Simulation summary

compound  functional  remark  thermochemical threshold E_th(0 K) [eV]
the gas-phase ion-pair formation e⁻ + SeOF2 → SeOF⁺ + F⁻ + e⁻  r2SCAN-D4//ωB97X-D3(BJ)  not checked against measurements  10.38